* Mg4BeSe3Te2 (Imm2, #44): DD-r2SCANH calculated electronic band gap 3.58 eV